Computed values

formula, space group, system, theory, remark, defect formation energy [eV]
Na₅GaGe₂, No. 11, "neutral Ge vacancy defect (7-fold site), 32-atom host supercell, chemical potentials taken from the elemental phases", SevenNet-0+D3(BJ) (machine-learned potential), doubtful: a label or description may not fit the structure that was computed, 0.7
Sr₂NiCuSb₂, No. 187, "neutral Sb vacancy defect (next to 3 Cu), 24-atom host supercell, chemical potentials taken from the elemental phases", DFT (r2SCAN), doubtful, 3.5
La₂Pd₃InSn₄, No. 115, "neutral In self-interstitial, 30-atom host supercell, chemical potentials taken from the elemental phases", hybrid DFT (HSE06), doubtful: it includes the strain energy of another functional's geometry, 3.5
Zn2PBr, I-42d, "neutral Br vacancy, 32-atom cell, from the pure elements", r2SCAN+rVV10, -, 4.2